DFT results

crystal; symmetry; case; functional; remark; energy of adsorption per hydrogen atom from 1/2 H2, negative when bound, neglecting zero-point vibrations [eV]
MoSi2; I4/mmm; free-standing 2.94 nm thick (110) film, 13 atomic layers, with 5.6 H atoms/nm² adsorbed in an ordered layer on the top face; DFT-r2SCAN; not checked against measurements; -0.25
tantalum(III) nitride (TaN); #187; freestanding 1.3 nm thick membrane with (0001) surface orientation, made, 9 atomic layers, Ta-terminated on both sides, ordered H adlayer of 6.7 atoms/nm² on the top surface; RPBE on rescaled r2SCAN geometries; not checked against measurements; -1.18
TiSi2; Fddd; free-standing 2.98 nm thick (001) film, with a the shortest axis and c the longest, 14 atomic layers, with 5.1 H atoms/nm² adsorbed in an ordered layer on the top face; RPBE on rescaled r2SCAN geometries; not checked against measurements; -0.02